[r²SCAN+U] Cs₂CeTa₂O₇ (space group C2/m): net magnetic moment = 0.1 μB per atom
[r²SCAN+rVV10] Na2CeAcSe4 (space group P2/m): net magnetic moment = 0.0 μB per atom
[r²SCAN+rVV10] K₂EuGeSe₅ (space group P2₁/c): net magnetic moment = 0.8 μB per atom
[r2SCAN] CoPd₅Te (space group P4/mmm): net magnetic moment = 0.0 μB per atom
[r2SCAN] Ti2Co2Ir2ZnAl (space group P-4m2): net magnetic moment = 0.0 μB per atom
[r²SCAN+U] K₄PaPu₃O₁₂ (space group Im-3m): net magnetic moment = 0.0 μB per atom
[r²SCAN+rVV10] C10H13Cl3N4Ni (space group Cc): net magnetic moment = 0.1 μB per atom
[r2SCAN] Y5FeAu2 (space group Pbam): net magnetic moment = 0.0 μB per atom
[r²SCAN+U] KNa₂CrF₆ (space group P2₁/c): net magnetic moment = 0.3 μB per atom
[r²SCAN+U+rVV10] CsFeH₃CP₂O₁₀ (space group P2₁/c): net magnetic moment = 0.0 μB per atom
[r2SCAN] Nb₂Ni₉Cu (space group P4/mmm): net magnetic moment = 0.0 μB per atom
[r2SCAN] Ru₂Rh₅Pt₅ (space group C2/m): net magnetic moment = 0.0 μB per atom
[r2SCAN] BaFeOsP2 (space group I-4m2): net magnetic moment = 0.0 μB per atom
[r²SCAN+U] PbInNpBr₆ (space group P-31c): net magnetic moment = 0.4 μB per atom
[r2SCAN] Y10FeAl3 (space group P63/mmc): net magnetic moment = 0.0 μB per atom
[r2SCAN] Ba₂PdO₄ (space group I4/mmm): net magnetic moment = 0.0 μB per atom